DFT results

At the r2SCAN level, V_O + N near the interface of m-HfO2(001) on amorphous SiO2 (5.9 Å into the monoclinic HfO2 from interface 1) (remark: one site in one model; shallow levels aren't counted) shows a stable charge state with the Fermi level at the VBM of monoclinic HfO2 of 4 e and a thermodynamically stable charge q with EF at EC of monoclinic HfO2 of -1 e.